DFT results

| formula | symmetry | theory | result |
|---|---|---|---|
| HfReSe4 | P2/m | DFT-LDA | DOS within ~0.2 eV of EF 0.532 states/eV per atom |
| BaCaTi2O6 | Pmm2 | DFT (PBE) | E_f -3.11 eV per atom |